Computed values

crystal & symmetry & system & functional & remark & EA [eV] & lab value \\
\hline
Ca2CdO3 & - & (001) surface slab, slab thickness ca. 10 Å, Miller indices {110} referred to the underlying cubic lattice & GGA-PBEsol & - & 2.01 & - \\
InAlSe3 & - & 2D form & GGA-PBEsol & doubtful & 5.14 & - \\
(100) monoclinic K2CdSbH surface & P21/m, monoclinic & 21.2 Å thick layer & HSEsol & - & 0.90 & - \\
monoclinic ZrSeTe & P21/m, monoclinic & 2D form, 1L & r2SCAN+D3(BJ) & - & 5.01 & - \\
diamond (C) & - & (111) surface plane, film thickness: 6.2 Å, termination: H & optB88-vdW & - & 1.34 & - \\
SrAgBi & P63mc & (11-20) surface, 7.3 Å film & HSE & - & 3.62 & - \\
(010) monoclinic Li3Tl2Br5 surface & C2/m, monoclinic & 4.2 Å thick layer & LDA & - & 2.53 & - \\
(001) triclinic KHSe3 surface & P-1, triclinic & 18.9 Å thick layer & TASK & - & 3.51 & - \\
ScPS4 & - & neutral S vacancy (site 4 of 4) in a sheet, 36-atom cell & BEEF-vdW & doubtful & 4.79 & - \\
(100) tetragonal Cs4RhO4 surface & I4/m, tetragonal & 8.6 Å thick layer & GGA-PBEsol & not the ground state & 1.54 & - \\
MgSbSe2I & C2/m & (010) surface, 4.0 Å film & HISS+SOC & - & 3.71 & - \\
(110) orthorhombic SrCaAuN surface & Cmcm, orthorhombic & 10.8 Å thick layer & GGA-PBEsol & - & 2.39 & - \\
(010) monoclinic PbCd2SeTe2 surface & Cm, monoclinic & 11.3 Å thick layer & LDA & - & 3.88 & - \\
(110) orthorhombic AgBiSF2 surface & Cmcm, orthorhombic & 11.0 Å thick layer & SG4 & - & 3.12 & - \\
(010) orthorhombic CuInS2 surface & Pnma, orthorhombic & 9.5 Å thick layer & r2SCAN+D3(BJ) & - & 4.57 & CuInS2 (chalcopyrite, I-42d): electron affinity = 4.04 eV \\
KGeF3 & - & (100) film, about 14 Å thick (on the ordered crystal's own axes), with Rb for the outermost K & GGA-PBEsol & - & 1.46 & - \\
(11-20) rhombohedral Pb3SnS3Se surface & R3m, rhombohedral & 8.4 Å thick layer & GGA-PBEsol & - & 3.47 & - \\
(110) cubic NaCaP surface & F-43m, cubic & 14.2 Å thick layer & r²SCAN & - & 2.23 & - \\
(100) tetragonal Li2BaGeO4 surface & I-42m, tetragonal & 8.1 Å thick layer & r2SCAN+D3(BJ)-ATM & - & 2.68 & - \\
(111) cubic UN2 surface & Fm-3m, cubic & 12.1 Å thick layer & LDA+SOC & - & 4.98 & - \\
(010) monoclinic ordered Hg0.4Zn0.6S0.8Se0.2 surface & Cm, monoclinic & 7.9 Å thick layer & HSE & - & 4.02 & - \\
(001) monoclinic CsAlSe2 surface & C2/c, monoclinic & 5.5 Å thick layer & WC & - & 2.16 & - \\
(11-20) trigonal Cd2ZnSSe2 surface & P3m1, trigonal & 6.2 Å thick layer & HSE & - & 3.71 & - \\
(010) monoclinic Yb2OS2 surface & P21/c, monoclinic & 13.4 Å thick layer & GGA-PBEsol & 4f levels left out & 3.40 & - \\